Calculated properties

At the HSE06 level, V_O defect in the interface region of a-ZrO$_{2}$ on a-SiO$_{2}$ (a-ZrO$_{2}$ side, 0.3 Å from interface 1, local coordination 1 Si + 1 Zr) (remark: one site in one model; a lower structure may be missing; this method missed its lab check) shows a transition level above valence band of amorphous ZrO2 (+2/0) of 3.30 eV, a transition level below conduction band of amorphous ZrO2 (+2/0) of 1.76 eV, a transition level above valence band of amorphous SiO2 (+2/0) of 4.07 eV and a transition level below conduction band of amorphous SiO2 (+2/0) of 3.40 eV. According to rev-vdW-DF2, the Ta(CH$_{3}$)$_{3}$Cl$_{2}$* + AlI$_{3}$* → Ta(CH$_{3}$)$_{3}$Cl* + AlClI$_{3}$* step on the (110) surface of Al$_{3}$Ta with Al termination (remark: this method missed its lab check; an adsorbed state has a lower form, perhaps behind a barrier; no saddle was found on the path; further bonds break past the saddle) has an energy of the proposed path's top above the separately adsorbed reactants of 0.69 eV.